Simulation summary

Calculations on VN (Fm-3m) (in tension along [111], other stresses relaxed) with r2SCAN meta-GGA (remark: in r2SCAN the structure is unstable, or nearly so, even before it's strained) yield a shortest interatomic distance d(V–N) at the highest stress for pairs that were neighbours before straining of 2.33 Å and a largest separation of initially neighbouring vanadium and nitrogen atoms at the highest stress reached of 2.33 Å.